| formula | symmetry | case | functional | remark | γ$_{surf}$ [J/m2] | expt. |
|---|---|---|---|---|---|---|
| L10 AuAg | P4/mmm, #123 | (101) surface, d$_{slab}$ = 9.6 Å | PW91 | doubtful: it includes the strain energy of another functional's geometry | 0.74 | - |
| WN$_{2}$ (tungsten dinitride) | P$\bar{6}$m2, #187 | (11$\bar{2}$0) surface, d$_{slab}$ = 4.3 Å | SevenNet-l3i5+D3(BJ) (machine-learned potential) | - | 2.63 | - |
| YGa$_{2}$ | P6/mmm, #191 | (11$\bar{2}$0) surface, d$_{slab}$ = 12.7 Å | optB88-vdW | doubtful: it includes the strain energy of another functional's geometry | 1.30 | - |
| dhcp Al | P63/mmc | (0001) surface, 7.1 Å film | r2SCAN | doubtful: it includes the strain energy of another functional's geometry | 0.87 | Al (Fm-3m): mean surface energy 1.14 J/m² (at 23-32% of melting temperature, possibly oxidized surface, void annealing) |
| CdHgSeTe | P3m1 | (11-20) surface, 4.5 Å film | r2SCAN | doubtful: it includes the strain energy of another functional's geometry | 0.17 | - |
| W$_{2}$GeSi$_{3}$ | Cmmm, #65 | (010) surface, d$_{slab}$ = 4.0 Å | PBE | doubtful: it includes the strain energy of another functional's geometry | 2.06 | - |
| Mg$_{4}$CdSe$_{5}$ | R3m, #160 | (11$\bar{2}$0) surface, d$_{slab}$ = 4.3 Å | AM05 | doubtful: it includes the strain energy of another functional's geometry | 0.39 | - |
| Ti4CN | I-4m2 | (100) surface, 6.2 Å film | LDA | doubtful: it includes the strain energy of another functional's geometry | 2.27 | - |